First-principles data

When Y3Co2Al3H (Amm2) is calculated with r2SCAN+rVV10, the largest atomic moment is 1.50 μB, the magnetisation is 0.14 T, the size of the spin polarisation at Fermi level is 2 % and the lead of parallel spins over the best other order is 63 meV per magnetic atom.

We ran DFT (r2SCAN) on LiMo2N3 (P6_322) and found that its largest atomic moment is 1.08 μB, its magnetisation is 0.00 T and its lead of parallel spins over the best other order is -37 meV per magnetic atom.

We ran DFT (r2SCAN) on La15ReO16Se4S8 (Pmm2) and found that its largest atomic moment is 1.73 μB, its magnetisation is 0.00 T and its lead of parallel spins over the best other order is -2 meV per magnetic atom.

We ran r2SCAN+U on Ba2Sr6AlV3O16 (P-1) (remark: the magnetic order is undecided) and found that its largest atomic moment is 0.79 μB, its magnetisation is 0.06 T and its lead of parallel spins over the best other order is 0.0 meV per magnetic atom.

When Ti3Cr3O (Fd-3m) is calculated with DFT (r2SCAN), the largest atomic moment is 1.48 μB, the magnetisation is 0.00 T and the size of the spin polarisation at Fermi level is 0.00 %.

We ran DFT (r2SCAN) on Co8N (Fm-3m) and found that its largest atomic moment is 2.12 μB, its magnetisation is 1.70 T, its size of the spin polarisation at Fermi level is 68 % and its lead of parallel spins over the best other order is 63 meV per magnetic atom.

We ran r2SCAN+rVV10 on Cs4RbTh10Ga24 (Pmm2) (remark: the magnetic order is undecided) and found that its largest atomic moment is 0.07 μB, its magnetisation is 0.01 T and its size of the spin polarisation at Fermi level is 1 %.

We ran r2SCAN+U on Ba7SrMn4O12 (Pm) and found that its largest atomic moment is 3.85 μB, its magnetisation is 0.00 T and its lead of parallel spins over the best other order is -36.4 meV per magnetic atom.